We ran r²SCAN on the (11-20) surface of CuCoHf2Ge2 (space group P3m1) (8.1 Å thick) and found that its work function is 4.28 eV. When Rh3Cr2 (space group I4/mmm) is calculated with optB86b-vdW, the density of states within about 0.4 eV of the Fermi level is 1.088 states/eV per atom. We ran r²SCAN+rVV10 on Cu_Mg in cubic rubidium magnesium chloride (1 in every 7 substituted) and found that its net spin moment of the cell is 1 μB and its largest spin moment on one atom is 0.595 μB. When a neutral Ti vacancy (site 2 of 4) in WTi8CrC10 (space group C2/m) (40-atom cell) is calculated with r²SCAN, the mean outward shift of the defect site's first shell of neighbours is 0.066 Å and the largest shift of a host atom is 0.072 Å. When MnCoCaGe2 (space group I-4m2) is calculated with PET-OMat-S (machine-learned potential), the energy of formation is -0.40 eV/atom. When an isolated sheet of ZrHf4S5Se5 (space group Cm) (2-layer) is calculated with r²SCAN+D3(BJ) (remark: doubtful), the electron affinity is 5.02 eV. We ran r²SCAN on Co_Zr in zirconium pentatelluride (space group Cmcm) (1 in every 6 substituted) (remark: doubtful: the moment doesn't fit the electron count, so bands are partly filled on this k-mesh) and found that its net spin moment of the cell is 3.5 μB and its largest spin moment on one atom is 2.232 μB. When As_Al^{×} (site 1 of 5) in Al5GaAs5Sb (space group P3m1) (48-atom supercell, elemental reference states) is calculated with HSE06 (remark: doubtful: it includes the strain energy of another functional's geometry), the defect formation energy is 2.62 eV. When the (1 1 0) surface of Al5ZnCo4 (space group P4/mmm) (4.0 Å thick) is calculated with r²SCAN, the work function is 4.73 eV. When V_Pd^{×} (8-fold site) in Pd2Te3 (space group R-3) (Pd-rich case, periodic cell with 40 atoms) is calculated with PBEsol (remark: doubtful), the defect formation energy is 0.42 eV. We ran r²SCAN on Sb_Se in Y2CSe (space group P63/mmc) (1 in every 8 substituted) and found that its substitution energy is 3.33 eV. When Cd substituting for Cu in 2H-YCuO2 (space group P63/mmc) (1 in 8) is calculated with r²SCAN, the net spin moment of the cell is 1.001 μB and the largest spin moment on one atom is 0.194 μB. When Re_Mo (site 2 of 4) in a sheet of Mo4TiS8Se2 (1 in every 8 substituted) is calculated with LDA (remark: doubtful), the work function is 5.68 eV. When Ga2Nb5TaN2 (space group Amm2) is calculated with r²SCAN, the density of states within about 0.4 eV of the Fermi level is 0.433 states/eV per atom, the shear modulus (Hill average) is 101.6 GPa, the Young's modulus (Hill average) is 264.7 GPa, the energy of mixing from Ta3GaN and Nb3GaN in the Cmcm structure is -3.355 meV/atom, the Poisson's ratio (Hill average) is 0.302 and the longitudinal speed of sound in a polycrystal is 6.201 km/s. We ran BEEF-vdW on the (1 0 0) surface of Ga2CuHf2 (space group P4/mbm) (6.3 Å thick) (remark: doubtful: it includes the strain energy of another functional's geometry) and found that its surface energy is 1.92 J/m2. We ran mBEEF on the (10-11) surface of Cd2Th (space group P6/mmm) (13.3 Å thick) (remark: doubtful) and found that its density of states within about 0.2 eV of the Fermi level is 0.803 states/eV per atom. When Se_Cl (next to 2 Cd and 2 Sr) in CdPbSrO2Cl2 (space group Cm) (1 in every 8 substituted) is calculated with r²SCAN, the net spin moment of the cell is 1 μB and the largest spin moment on one atom is 0.355 μB. We ran r²SCAN+D3(BJ) on Sr4AsP3F4 (space group Cm) and found that its volume is 19.3 Å³/atom. When HgZnCd6S6Te2 (space group P1) is calculated with r²SCAN (remark: doubtful), the hole mass (harmonic mean over directions) is 0.316 m_e. We ran r²SCAN on HfCu2SeS2 (space group P21/m) and found that its energy of formation is -0.97 eV/atom. We ran MACE-MPA-0 (machine-learned potential) on Pd5AgPt2Mg4 (space group C2/m) and found that its bulk modulus is 111 GPa. We ran r²SCAN on Pd_Al (next to 8 Al and 4 Ti) in r-Al2Ti (6.25% Pd substitution) and found that its density of states within about 0.4 eV of the Fermi level is 0.442 states/eV per atom. We ran HSE06 on Nb_i^{×} in Ti2NbSi2C5 (space group P3m1) (30-atom supercell, elemental reference states) (remark: doubtful: it includes the strain energy of another functional's geometry) and found that its defect formation energy is -0.94 eV. When Sr2Ca2Zn3 (space group R-3m) is calculated with PBEsol, the energy of formation is -0.12 eV/atom.